Simulation summary

Task: estimate the RPBE on rescaled r²SCAN geometries result for S migration by the interstitial mechanism in MoN (space group Pnma) (at rest S takes a site of N and pushes that atom out) (remark: not checked against measurements; the small cell strains the interstitial, raising its energy; the barrier along one axis is at rougher settings; a lower path may have been missed).
Answer: classical migration barrier in the [010] direction (no zero-point correction) 4.40 eV and diffusion barrier along [010] with r2SCAN zero-point correction 4.37 eV